DFT results

When C6H6/Mo(111) is calculated with rev-vdW-DF2, the shortest bond from adsorbate C to surface Mo is 2.32 Å and the longest C-C bond length within the adsorbate is 1.47 Å.